Computed values

Ra2TeF2 in I4/mmm by r2SCAN+rVV10 shifted to the HSE06 gap → lowest photon energy with direct absorption coefficient α_dir ≥ 1 μm⁻¹ 3.47 eV, theoretical absorption onset energy minus bandgap 0.08 eV, lowest photon energy with direct absorption coefficient α_dir ≥ 10 μm⁻¹ 3.97 eV, absorption coefficient at 589 nm from direct transitions 0.00 per μm, ideal solar cell efficiency η (thickness L = 0.5 μm, direct absorption) 1.4 %
lepidocrocite (FeO2H) in Cmcm by r2SCAN+U shifted to the HSE06 gap → lowest photon energy with direct absorption coefficient α_dir ≥ 1 μm⁻¹ 3.47 eV, theoretical absorption onset energy minus bandgap 0.25 eV, lowest photon energy with direct absorption coefficient α_dir ≥ 10 μm⁻¹ 3.73 eV, absorption coefficient at 589 nm from direct transitions 0.00 per μm, ideal solar cell efficiency η (thickness L = 0.5 μm, direct absorption) 1.7 %
manganese phosphorus trisulfide in R-3 by r2SCAN+rVV10 shifted to the HSE06 gap → lowest photon energy with direct absorption coefficient α_dir ≥ 1 μm⁻¹ 3.10 eV, theoretical absorption onset energy minus bandgap 0.03 eV, lowest photon energy with direct absorption coefficient α_dir ≥ 10 μm⁻¹ 3.68 eV, absorption coefficient at 589 nm from direct transitions 0.00 per μm, ideal solar cell efficiency η (thickness L = 0.5 μm, direct absorption) 3.4 %
Na4Sn3S8 in C2/c by r2SCAN shifted to the HSE06 gap → lowest photon energy with direct absorption coefficient α_dir ≥ 1 μm⁻¹ 2.92 eV, theoretical absorption onset energy minus bandgap 0.23 eV, lowest photon energy with direct absorption coefficient α_dir ≥ 10 μm⁻¹ 3.33 eV, absorption coefficient at 589 nm from direct transitions 0.00 per μm, ideal solar cell efficiency η (thickness L = 0.5 μm, direct absorption) 5.3 %
tetragonal barium tungstate by r2SCAN shifted to the HSE06 gap → lowest photon energy with direct absorption coefficient α_dir ≥ 1 μm⁻¹ 6.43 eV, theoretical absorption onset energy minus bandgap 0.09 eV, lowest photon energy with direct absorption coefficient α_dir ≥ 10 μm⁻¹ 6.56 eV, absorption coefficient at 589 nm from direct transitions 0.00 per μm, ideal solar cell efficiency η (thickness L = 0.5 μm, direct absorption) 0.0 %
Fr2PoBr2Cl4 in I4/mmm by r2SCAN shifted to the HSE06 gap+SOC → lowest photon energy with direct absorption coefficient α_dir ≥ 1 μm⁻¹ 2.97 eV, theoretical absorption onset energy minus bandgap 0.36 eV, lowest photon energy with direct absorption coefficient α_dir ≥ 10 μm⁻¹ 2.97 eV, absorption coefficient at 589 nm from direct transitions 0.00 per μm, ideal solar cell efficiency η (thickness L = 0.5 μm, direct absorption) 4.2 %
Ba4Bi3F17 in P1 by r2SCAN shifted to the HSE06 gap+SOC → lowest photon energy with direct absorption coefficient α_dir ≥ 1 μm⁻¹ 5.50 eV, theoretical absorption onset energy minus bandgap 0.02 eV, lowest photon energy with direct absorption coefficient α_dir ≥ 10 μm⁻¹ 5.63 eV, absorption coefficient at 589 nm from direct transitions 0.00 per μm, ideal solar cell efficiency η (thickness L = 0.5 μm, direct absorption) 0.0 %
Ra2MnB6O12 in R-3 by r2SCAN+U shifted to the HSE06 gap → lowest photon energy with direct absorption coefficient α_dir ≥ 1 μm⁻¹ 6.01 eV, theoretical absorption onset energy minus bandgap 1.13 eV, lowest photon energy with direct absorption coefficient α_dir ≥ 10 μm⁻¹ 7.70 eV, absorption coefficient at 589 nm from direct transitions 0.00 per μm, ideal solar cell efficiency η (thickness L = 0.5 μm, direct absorption) 0.0 %
Sr10N5BrCl4 in R-3m by r2SCAN shifted to the HSE06 gap → lowest photon energy with direct absorption coefficient α_dir ≥ 1 μm⁻¹ 2.95 eV, theoretical absorption onset energy minus bandgap 0.02 eV, lowest photon energy with direct absorption coefficient α_dir ≥ 10 μm⁻¹ 3.68 eV, absorption coefficient at 589 nm from direct transitions 0.00 per μm, ideal solar cell efficiency η (thickness L = 0.5 μm, direct absorption) 5.2 %
Tl3MgHg2F9 in P-3m1 by r2SCAN shifted to the HSE06 gap → lowest photon energy with direct absorption coefficient α_dir ≥ 1 μm⁻¹ 4.72 eV, theoretical absorption onset energy minus bandgap 0.06 eV, lowest photon energy with direct absorption coefficient α_dir ≥ 10 μm⁻¹ 5.14 eV, absorption coefficient at 589 nm from direct transitions 0.00 per μm, ideal solar cell efficiency η (thickness L = 0.5 μm, direct absorption) 0.0 %
LiBiTi2O6 in R3 by r2SCAN shifted to the HSE06 gap → lowest photon energy with direct absorption coefficient α_dir ≥ 1 μm⁻¹ 4.08 eV, theoretical absorption onset energy minus bandgap 0.07 eV, lowest photon energy with direct absorption coefficient α_dir ≥ 10 μm⁻¹ 4.14 eV, absorption coefficient at 589 nm from direct transitions 0.00 per μm, ideal solar cell efficiency η (thickness L = 0.5 μm, direct absorption) 0.0 %
FeHfBr6 in C2/c by r2SCAN+U+rVV10 shifted to the HSE06 gap → lowest photon energy with direct absorption coefficient α_dir ≥ 1 μm⁻¹ 3.60 eV, theoretical absorption onset energy minus bandgap 0.17 eV, lowest photon energy with direct absorption coefficient α_dir ≥ 10 μm⁻¹ 4.03 eV, absorption coefficient at 589 nm from direct transitions 0.00 per μm, ideal solar cell efficiency η (thickness L = 0.5 μm, direct absorption) 0.8 %
C18H18N2O6 in P-1 by r2SCAN+rVV10 shifted to the HSE06 gap → lowest photon energy with direct absorption coefficient α_dir ≥ 1 μm⁻¹ 4.32 eV, theoretical absorption onset energy minus bandgap 0.29 eV, lowest photon energy with direct absorption coefficient α_dir ≥ 10 μm⁻¹ 4.75 eV, absorption coefficient at 589 nm from direct transitions 0.00 per μm, ideal solar cell efficiency η (thickness L = 0.5 μm, direct absorption) 0.0 %
LiBaYO3 in Cmcm by r2SCAN shifted to the HSE06 gap → lowest photon energy with direct absorption coefficient α_dir ≥ 1 μm⁻¹ 4.92 eV, theoretical absorption onset energy minus bandgap 0.38 eV, lowest photon energy with direct absorption coefficient α_dir ≥ 10 μm⁻¹ 6.46 eV, absorption coefficient at 589 nm from direct transitions 0.00 per μm, ideal solar cell efficiency η (thickness L = 0.5 μm, direct absorption) 0.0 %
Ac2ZrP2N6 in R-3m by r2SCAN shifted to the HSE06 gap → lowest photon energy with direct absorption coefficient α_dir ≥ 1 μm⁻¹ 3.41 eV, theoretical absorption onset energy minus bandgap 0.72 eV, lowest photon energy with direct absorption coefficient α_dir ≥ 10 μm⁻¹ 4.00 eV, absorption coefficient at 589 nm from direct transitions 0.00 per μm, ideal solar cell efficiency η (thickness L = 0.5 μm, direct absorption) 1.4 %
CuMgP2O7 in P21/c by r2SCAN shifted to the HSE06 gap → lowest photon energy with direct absorption coefficient α_dir ≥ 1 μm⁻¹ 4.32 eV, theoretical absorption onset energy minus bandgap 0.03 eV, lowest photon energy with direct absorption coefficient α_dir ≥ 10 μm⁻¹ 4.51 eV, absorption coefficient at 589 nm from direct transitions 0.00 per μm, ideal solar cell efficiency η (thickness L = 0.5 μm, direct absorption) 0.0 %
FrNa2TaSe4 in I-42m by r2SCAN+rVV10 shifted to the HSE06 gap → lowest photon energy with direct absorption coefficient α_dir ≥ 1 μm⁻¹ 2.94 eV, theoretical absorption onset energy minus bandgap 0.01 eV, lowest photon energy with direct absorption coefficient α_dir ≥ 10 μm⁻¹ 3.28 eV, absorption coefficient at 589 nm from direct transitions 0.00 per μm, ideal solar cell efficiency η (thickness L = 0.5 μm, direct absorption) 5.3 %
triclinic copper tungstate by r2SCAN shifted to the HSE06 gap → lowest photon energy with direct absorption coefficient α_dir ≥ 1 μm⁻¹ 3.59 eV, theoretical absorption onset energy minus bandgap 0.07 eV, lowest photon energy with direct absorption coefficient α_dir ≥ 10 μm⁻¹ 3.90 eV, absorption coefficient at 589 nm from direct transitions 0.00 per μm, ideal solar cell efficiency η (thickness L = 0.5 μm, direct absorption) 0.9 %
K2CaP4O12 in I-4 by r2SCAN shifted to the HSE06 gap → lowest photon energy with direct absorption coefficient α_dir ≥ 1 μm⁻¹ 8.44 eV, theoretical absorption onset energy minus bandgap 0.72 eV, lowest photon energy with direct absorption coefficient α_dir ≥ 10 μm⁻¹ 9.39 eV, absorption coefficient at 589 nm from direct transitions 0.00 per μm, ideal solar cell efficiency η (thickness L = 0.5 μm, direct absorption) 0.0 %
Na3Mg2RuO6 in C2/m by r2SCAN shifted to the HSE06 gap → lowest photon energy with direct absorption coefficient α_dir ≥ 1 μm⁻¹ 3.01 eV, theoretical absorption onset energy minus bandgap 0.11 eV, lowest photon energy with direct absorption coefficient α_dir ≥ 10 μm⁻¹ 3.22 eV, absorption coefficient at 589 nm from direct transitions 0.00 per μm, ideal solar cell efficiency η (thickness L = 0.5 μm, direct absorption) 4.0 %
RbScVCl6 in P-31c by r2SCAN+U+rVV10 shifted to the HSE06 gap → lowest photon energy with direct absorption coefficient α_dir ≥ 1 μm⁻¹ 3.41 eV, theoretical absorption onset energy minus bandgap 0.08 eV, lowest photon energy with direct absorption coefficient α_dir ≥ 10 μm⁻¹ 3.48 eV, absorption coefficient at 589 nm from direct transitions 0.00 per μm, ideal solar cell efficiency η (thickness L = 0.5 μm, direct absorption) 1.0 %
CsRbV2Cl8 in R-3 by r2SCAN+U+rVV10 shifted to the HSE06 gap → lowest photon energy with direct absorption coefficient α_dir ≥ 1 μm⁻¹ 3.62 eV, theoretical absorption onset energy minus bandgap 0.03 eV, lowest photon energy with direct absorption coefficient α_dir ≥ 10 μm⁻¹ 3.75 eV, absorption coefficient at 589 nm from direct transitions 0.00 per μm, ideal solar cell efficiency η (thickness L = 0.5 μm, direct absorption) 0.8 %
Sr3CaTi4O12 in C2 by r2SCAN shifted to the HSE06 gap → lowest photon energy with direct absorption coefficient α_dir ≥ 1 μm⁻¹ 3.88 eV, theoretical absorption onset energy minus bandgap 0.27 eV, lowest photon energy with direct absorption coefficient α_dir ≥ 10 μm⁻¹ 4.16 eV, absorption coefficient at 589 nm from direct transitions 0.00 per μm, ideal solar cell efficiency η (thickness L = 0.5 μm, direct absorption) 0.2 %
Na2LiTlCl4 in Cmcm by r2SCAN shifted to the HSE06 gap+SOC → lowest photon energy with direct absorption coefficient α_dir ≥ 1 μm⁻¹ 5.19 eV, theoretical absorption onset energy minus bandgap 0.34 eV, lowest photon energy with direct absorption coefficient α_dir ≥ 10 μm⁻¹ 5.22 eV, absorption coefficient at 589 nm from direct transitions 0.00 per μm, ideal solar cell efficiency η (thickness L = 0.5 μm, direct absorption) 0.0 %
Ba3MoN4 in Pbca by r2SCAN shifted to the HSE06 gap → lowest photon energy with direct absorption coefficient α_dir ≥ 1 μm⁻¹ 2.92 eV, theoretical absorption onset energy minus bandgap 0.12 eV, lowest photon energy with direct absorption coefficient α_dir ≥ 10 μm⁻¹ 3.26 eV, absorption coefficient at 589 nm from direct transitions 0.00 per μm, ideal solar cell efficiency η (thickness L = 0.5 μm, direct absorption) 5.6 %
Cs3HIBr in P2_1/m by r2SCAN+rVV10 shifted to the HSE06 gap → lowest photon energy with direct absorption coefficient α_dir ≥ 1 μm⁻¹ 4.23 eV, theoretical absorption onset energy minus bandgap 0.41 eV, lowest photon energy with direct absorption coefficient α_dir ≥ 10 μm⁻¹ 4.91 eV, absorption coefficient at 589 nm from direct transitions 0.00 per μm, ideal solar cell efficiency η (thickness L = 0.5 μm, direct absorption) 0.0 %
Na2CoGeO4 in Pmn2_1 by r2SCAN+U shifted to the HSE06 gap → lowest photon energy with direct absorption coefficient α_dir ≥ 1 μm⁻¹ 4.11 eV, theoretical absorption onset energy minus bandgap 0.91 eV, lowest photon energy with direct absorption coefficient α_dir ≥ 10 μm⁻¹ 4.83 eV, absorption coefficient at 589 nm from direct transitions 0.00 per μm, ideal solar cell efficiency η (thickness L = 0.5 μm, direct absorption) 0.1 %
Ca3In2(SeO3)6 in R-3c by r2SCAN shifted to the HSE06 gap → lowest photon energy with direct absorption coefficient α_dir ≥ 1 μm⁻¹ 5.34 eV, theoretical absorption onset energy minus bandgap 0.07 eV, lowest photon energy with direct absorption coefficient α_dir ≥ 10 μm⁻¹ 6.16 eV, absorption coefficient at 589 nm from direct transitions 0.00 per μm, ideal solar cell efficiency η (thickness L = 0.5 μm, direct absorption) 0.0 %
C9H6N12S4Zn4 in R3m by r2SCAN+rVV10 shifted to the HSE06 gap → lowest photon energy with direct absorption coefficient α_dir ≥ 1 μm⁻¹ 5.07 eV, theoretical absorption onset energy minus bandgap 0.20 eV, lowest photon energy with direct absorption coefficient α_dir ≥ 10 μm⁻¹ 5.38 eV, absorption coefficient at 589 nm from direct transitions 0.00 per μm, ideal solar cell efficiency η (thickness L = 0.5 μm, direct absorption) 0.0 %
alpha-barium dichromate by r2SCAN shifted to the HSE06 gap → lowest photon energy with direct absorption coefficient α_dir ≥ 1 μm⁻¹ 4.12 eV, theoretical absorption onset energy minus bandgap 0.05 eV, lowest photon energy with direct absorption coefficient α_dir ≥ 10 μm⁻¹ 4.22 eV, absorption coefficient at 589 nm from direct transitions 0.00 per μm, ideal solar cell efficiency η (thickness L = 0.5 μm, direct absorption) 0.0 %
Na2MnI2Cl2 in C2/m by r2SCAN+U+rVV10 shifted to the HSE06 gap → lowest photon energy with direct absorption coefficient α_dir ≥ 1 μm⁻¹ 4.78 eV, theoretical absorption onset energy minus bandgap 0.29 eV, lowest photon energy with direct absorption coefficient α_dir ≥ 10 μm⁻¹ 5.04 eV, absorption coefficient at 589 nm from direct transitions 0.00 per μm, ideal solar cell efficiency η (thickness L = 0.5 μm, direct absorption) 0.0 %
AsHS2 in Pna2_1 by r2SCAN+rVV10 shifted to the HSE06 gap → lowest photon energy with direct absorption coefficient α_dir ≥ 1 μm⁻¹ 3.55 eV, theoretical absorption onset energy minus bandgap 0.13 eV, lowest photon energy with direct absorption coefficient α_dir ≥ 10 μm⁻¹ 3.60 eV, absorption coefficient at 589 nm from direct transitions 0.00 per μm, ideal solar cell efficiency η (thickness L = 0.5 μm, direct absorption) 1.0 %